Computed values

crystal  system  functional  remark  min. Ga-O bond distance [Å]  largest bonded Ga–O distance [Å]  gallium–nitrogen bond distance to the adsorbate [Å]
amorphous InGaZnO4 with 6.9 OH per nm²  surface Ga atom (bonded to 4 O, and to N of the adsorbate; 0.8 Å below the adsorbate-free surface's top heavy atom) beside intact adsorbed Hf(NEtMe)4, coverage 0.43 per nm²  r2SCAN+rVV10  one small patch, and a learned potential made the glass; the surface is metastable, as it has a lower form; at best metastable, as a reacted form is lower  1.87  1.98  2.00